- orthorhombic aluminum monoxide [Imm2]: TASK (remark: doubtful) conduction-band effective mass 0.64 m0
- rhombohedral Bi₈Te₃ [R3̄m], -1% (0001) biaxial strain: r²SCAN strain along the (0001) plane normal 1.536 %
- trigonal O₆SrTeZr [P312], 9 GPa: MACE-MPA-0 (machine-learned potential) volume per atom 14.1 Å3/atom
- rutile titanium dioxide: GFN1-xTB (tight binding) shear modulus (VRH average) 87.69 GPa, Young's modulus E in the Hill approximation 219.1 GPa, E − E(Pbcn) 38.65 meV per atom, isotropic Poisson ratio (VRH) 0.249 [experimental value: shear modulus = 112.04 GPa (rutile, single crystal, 298 K, Hill average from single-crystal constants, ultrasonic pulse), Young's modulus = 290 GPa (rutile), Poisson's ratio = 0.28 (296 K, purity 99.6%, sample density 4.01 g/cm3)]